Compound & Space group & Case & Theory & Work function Φ [eV] \\
\hline
Cu$_{3}$PSe$_{3}$S & Cm, monoclinic & (010) surface plane, outermost layer CuSe, subsurface CuSe & DFT-r2SCAN & 5.54 \\